{"formula": "one layer of pseudomorphic Cu on Ir(111)", "xc": "r²SCAN+rVV10", "remark": "the added element's arrangement is assumed", "d-band centre of top-layer Cu relative to the Fermi level [eV]": -2.29}
{"formula": "Cu(111) with Mn on 1/4 of the lattice sites of the first layer", "xc": "PBEsol", "remark": "the added element's arrangement is assumed", "d-band centre of top-layer Cu relative to the Fermi level [eV]": -2.75, "d-band centre of top-layer Mn relative to the Fermi level [eV]": -0.84}